Computed values

| compound | symmetry | case | theory | result |
|---|---|---|---|---|
| intermetallic CoAgInBi | Pmn2_1, orthorhombic | - | LDA | mean density of states in a window of roughly ±0.2 eV centred on EF 0.556 states/eV per atom |
| 1T-TiTe2 | P-3m1 | +0.5% uniaxial strain along [11-20] | rVV10 | mean density of states in a window of roughly ±0.2 eV centred on EF 0.521 states/eV per atom; average Fermi velocity 3.702 10⁵ m/s; strain energy Es 0.143 meV per atom; stress along the uniaxial loading direction (positive for tension) 0.315 GPa |